First-principles data

| Crystal | Symmetry | System | Method | ΔE_sub [eV] |
|---|---|---|---|---|
| BaZnGa | P-6m2 | Li substituting for Ga, 1 in 8 | DFT (PBEsol) | 0.75 |